Al$_2$PAs [P-4m2, tetragonal] by WC → calculated direct band gap 1.313 eV
Ge$_3$Br$_2$I$_4$ [P-3m1, trigonal], -1% (0001) biaxial strain by HSE06@PBE → calculated direct band gap 1.898 eV
TiWO$_5$ [Pmc2$_1$, orthorhombic] by LDA → calculated direct band gap 0.707 eV
WMoSSe3 [P3m1], +1.5% shear strain between [1-100] and [11-20] by PBE → calculated direct band gap 1.425 eV